Calculations on a Ga atom (bonded to 4 O at 1.82 to 1.90 Å) in non-crystalline InGaZnO₄ formed by cooling at 3 kelvin per picosecond (pristine, quenched model 5) with r2SCAN with semicore states (remark: such values missed their lab check; a learned potential made the glass) yield a ⁷¹Ga quadrupolar coupling constant C_Q of 20.1 MHz.